Simulation summary

Compound	Symmetry	System	Theory	Remark	Result
4H-SiC	P63mc, #186	Si-site Re, site 2b, first coordination shell 4 × C, average site–C distance 1.89 Å	DD-RSH-CAM	spin-orbit coupling matters here, and is left out; less sure for a partly filled d or f shell; a charge may not be stable	E(2+/+) - E_VBM 0.26 eV; E_CBM - E(2+/+) 3.08 eV
m-HfO2	-	oxygen divacancy, lowest formation energy configuration for each q	HSE06	the pair may not be bound; not checked against measurements	E(2+/+) - E_VBM 3.63 eV; pressure coefficient of ε(+2/+1) − EV -15 meV/GPa; pressure coefficient of the energy separation from the (+2/+1) level up to the CBM 15 meV/GPa
α-Si3N4	P31c	interstitial Pd	r2SCAN with HSE06 band edges	a lower state may be missing; less sure for a partly filled d or f shell; the host's gap may be too narrow	E(2+/+) - E_VBM 0.53 eV; E_CBM - E(2+/+) 5.60 eV; E(+/0) - E_VBM 2.17 eV; E_CBM - E(+/0) 3.97 eV; E(0/2-) - E_VBM 5.35 eV; E_CBM - E(0/2-) 0.78 eV
3R-MoS2	-	Ta at an interstitial site	HSE06	a lower state may be missing; spin-orbit coupling matters here, and is left out; a less sure level; less sure for a partly filled d or f shell; this method missed its lab check	E(3+/2+) - E_VBM 0.45 eV; E_CBM - E(3+/2+) 0.89 eV; E(2+/+) - E_VBM 0.73 eV; E_CBM - E(2+/+) 0.61 eV
ordered Hf0.5Zr0.5O2	P21, #4	Zr-site Gd, ordered alloy	r2SCAN with HSE06 band edges + a polaron self-interaction correction	the carriers may be the host's own; a charge may not be stable; the host's gap may be too narrow; the carriers probably lie mostly on the host's atoms; this method missed its lab check; 4f levels left out	E(+/0) - E_VBM 0.58 eV; E_CBM - E(+/0) 5.13 eV
2H-WS2	P63/mmc, #194	W-site Co	DD-RSH-CAM	less sure for a partly filled d or f shell; this method missed its lab check	E(0/-) - E_VBM 0.45 eV; E_CBM - E(0/-) 1.17 eV; E(-/2-) - E_VBM 0.98 eV; E_CBM - E(-/2-) 0.64 eV
diamond cubic Si	-	As on a lattice site neighboring C at an interstitial site, net spin moment: 0 μB for charge +1, 1 μB for charge 0, metastable defect configuration for charge 0	HISS	this method missed its lab check	E(+/0) - E_VBM 0.97 eV; E_CBM - E(+/0) 0.45 eV
W-site Cr paired with a neighbouring Se vacancy in free-standing ML 2H-WSe2	-	-	HSE06	such values missed their lab check	E(-/2-) - E_VBM 2.37 eV; E_CBM - E(-/2-) -0.29 eV; ε(-1/-2) vs. vacuum -3.11 eV